Within r2SCAN, Pd6CuSn2 in P42/mnm is found to have a density of electronic states g(E) within roughly 0.4 eV on either side of the Fermi level of 0.374 states/eV per atom.

Within PBEsol, barium silver silicide (BaAgSi) in Immm, no. 71 is found to have a volume of 26.8 Å^3/atom.